At the harmonic transition-state theory on rev-vdW-DF2 level, the surface dissociation step H2(ad) → 2 H(ad) on iridium(111) with a pre-existing nitrogen coverage of 5.8 atoms per nm² (surface cell area 1.03 nm²) (remark: this method missed its lab check on clean surfaces' barriers; a stray imaginary mode, so a lower structure may lie near; the saddle is mainly another motion than the bond's breaking) shows a lg(k_fwd/s⁻¹) at 200 °C of 11.2, a lg(k_fwd/s⁻¹) at 300 °C of 11.3 and a lg(k_fwd/s⁻¹) at 400 °C of 11.3.
According to harmonic transition-state theory on RPBE//rev-vdW-DF2, the reaction Ni(CH2CHCH2)(Cp)* → Ni(cyclo[CCHCHCHCH])(CH2CHCH2)* + H* on Al/Ni-terminated NiAl(110) precovered with 4.3 C2H5 per nm² (surface cell area 0.94 nm²) (remark: the layer rearranges into a higher form than its reference, and a lower one may exist; may be too fast, as any rise to the separated fragments isn't counted; the reactant is unbound in this method, so this means little) has a lg(k_fwd/s⁻¹) at 200 °C of -8.1, a lg(k_fwd/s⁻¹) at 300 °C of -4.6 and a lg(k_fwd/s⁻¹) at 400 °C of -2.2.
At the harmonic transition-state theory on optB88-vdW//rev-vdW-DF2 level, the reaction HCOOH* → HCOO* + H* on Mo(110) precovered with 2.3 (EtCp) per nm² (1.75 nm² cell) (remark: the same calculation in rev-vdW-DF2 missed its lab check on clean surfaces' barriers) shows a lg(k_fwd/s⁻¹) at 200 °C of 9.5, a lg(k_fwd/s⁻¹) at 300 °C of 10.1, a lg(k_fwd/s⁻¹) at 400 °C of 10.6 and a lg(k_rev/s⁻¹) at 300 °C, site-normalised, unit coverages of -1.4.
At the harmonic transition-state theory on optB88-vdW//rev-vdW-DF2 level, the reaction Ru(dmpd)2* + O* → Ru(dmpd)* + CH3C(CH2)CHC(CH2)(CH3)O* on Ru(10-15) precovered with 5.9 O per nm² (1.69 nm² cell, dmpd: 2,4-dimethylpentadienyl) (remark: the same calculation in rev-vdW-DF2 missed its lab check on clean surfaces' barriers; the layer rearranges into a higher form than its reference, and a lower one may exist; the search may have missed a lower arrangement of the layer; DFT didn't follow the whole path; may be too fast, as any rise to the separated fragments isn't counted) shows a log₁₀(k_1/s⁻¹), forward step, per site with θ = 1 for each adsorbed reactant, T = 200 °C of 0.3, a log₁₀(k_1/s⁻¹), forward step, per site with θ = 1 for each adsorbed reactant, T = 300 °C of 2.9 and a log₁₀(k_1/s⁻¹), forward step, per site with θ = 1 for each adsorbed reactant, T = 400 °C of 4.6.
According to harmonic transition-state theory on rev-vdW-DF2, the reaction AlH(EtCp)* → AlH* + (EtCp)* on Al/Ru-terminated RuAl(110) (remark: this method missed its lab check on barriers; an adsorbate's ring lies on the surface, and has nearly left its metal) has a lg(k_fwd/s⁻¹) at 200 °C of 8.1, a lg(k_fwd/s⁻¹) at 300 °C of 9.2 and a lg(k_fwd/s⁻¹) at 400 °C of 10.0.
At the harmonic transition-state theory on RPBE//rev-vdW-DF2 level, the reaction Zr(CH3CH(CH2)CH3)Br3* + H* → ZrBr3* + CH3CH(CH3)CH3* on Al-terminated D023-ZrAl3(110) shows a log₁₀(k_1/s⁻¹), forward step, per site with θ = 1 for each adsorbed reactant, T = 200 °C of 7.3, a log₁₀(k_1/s⁻¹), forward step, per site with θ = 1 for each adsorbed reactant, T = 300 °C of 8.4, a log₁₀(k_1/s⁻¹), forward step, per site with θ = 1 for each adsorbed reactant, T = 400 °C of 9.1 and a lg(k_rev/s⁻¹) at 300 °C, site-normalised, unit coverages of 3.7.
According to harmonic transition-state theory on rev-vdW-DF2, the elementary step CH2OH* + * → CHOH* + H* on Rh(100) (remark: this method missed its lab check on barriers) has a lg(k_fwd/s⁻¹) at 200 °C of 11.9, a lg(k_fwd/s⁻¹) at 300 °C of 12.1, a lg(k_fwd/s⁻¹) at 400 °C of 12.3 and a lg(k_rev/s⁻¹) at 300 °C, site-normalised, unit coverages of 7.3.
According to harmonic transition-state theory on r²SCAN+rVV10//rev-vdW-DF2, the reaction Ru(cyclo[CH2CHCHCHCHCH])* → Ru* + cyclo[CH2CHCHCHCHCH]* on Ru/Si-terminated CsCl-type RuSi(110) precovered with 14.4 Si per nm² (surface cell area 0.97 nm²) (remark: the same calculation in rev-vdW-DF2 missed its lab check on clean surfaces' barriers; only an estimate, as no saddle converged) has a lg(k_fwd/s⁻¹) at 200 °C of -11.5, a lg(k_fwd/s⁻¹) at 300 °C of -7.0, a lg(k_fwd/s⁻¹) at 400 °C of -3.8 and a lg(k_rev/s⁻¹) at 300 °C, site-normalised, unit coverages of -5.6.